Within r²SCAN, an O atom (bonded to 1 In and 2 Ga; 3.00 Å from the defect) at interstitial H (charge -1; as H on metal; nearest metals Zn at 1.6 Å, Zn at 1.7 Å, Zn at 2.9 Å, Zn at 3.1 Å and In at 3.3 Å) in low-density non-crystalline InGaZnO4 (mass density 5.53 g/cm³) (remark: not checked against measurements; a learned potential made the glass; usually not the lowest form at this charge; without the cell's charged background, about 0.2 eV higher per unit of positive charge; with the core hole its sign may differ) is found to have an initial-state O 1s binding-energy shift (relative to its element's mean in the defect-free film) of 0.41 eV and an initial-state O 1s binding-energy shift (relative to the same atom without the defect) of -0.06 eV.